Computed values

- AlInSc2N4 (R3m): MACE-MPA-0 (machine-learned potential) atomic volume 11 Å3/atom
- La2HfZrGe2 (C2/m): HSE06 atomic volume 25 Å3/atom